DFT results

compound, symmetry, system, method, remark, result
PtCs2Cl2Br2, Pmm2, -, DFT (PBEsol), -, mean electronic relative permittivity 2.874; long-wavelength refractive index (mean over directions) 1.695
HgAg2GeS3Se, Cm, -, DFT (r2SCAN), -, lattice constant a 8.129 Å; lattice constant b 7.975 Å; lattice constant c 7.121 Å
AgBr3(11-20) surface, R-3m, thickness t = 12.5 Å, DFT (r2SCAN), -, mean distance to the nearest neighbour 2.622 Å; distance between the film's outermost nuclei 10.81 Å; shortest distance between two atoms 2.556 Å
Cu5Pd6V(010) surface, Cmmm, thickness t = 17.5 Å, hybrid DFT (HSE06), -, computed band gap 0.00 eV
ScGe3, Cmcm, "point defect V_Ge^{0} (site 2 of 3), periodic cell with 32 atoms", DFT (r2SCAN), -, mean outward shift of the defect site's first shell of neighbours 0.054 Å; largest shift of a host atom 0.211 Å
PtZnC4N4, P42/mcm, "Ge substituting for C, 1 in 16", DFT (r2SCAN), -, lattice constant a 5.388 Å; lattice constant c 13.62 Å; mean distance from the doped site to its nearest neighbour 1.628 Å; change in volume per atom 2.497 %
SrGe2I6, C2/m, -, hybrid DFT (HSE06), -, computed band gap 2.95 eV
Ga3PAsSb, P-4m2, -, B3PW91, -, computed widest gap near the Fermi level 1.242 eV; computed gap between filled and empty levels 1.242 eV
BiHgBaNa(110) surface, F-43m, thickness t = 11.3 Å, r2SCAN+SOC, doubtful: it includes the strain energy of another functional's geometry, surface energy 0.40 J/m²
HgCd3S2Se2(11-20) surface, R3m, thickness t = 6.3 Å, DFT (r2SCAN), -, electron affinity 4.19 eV
AlHf3CN, P-3m1, -, optB88-vdW, -, density of states within about 0.4 eV of the Fermi level 0.344 states/eV per atom
CuCoLa2C, P4/mmm, "point defect Ag_Cu, 1/6 substitution", hybrid DFT (HSE06), -, density of states within about 0.4 eV of the Fermi level 0.425 states/eV per atom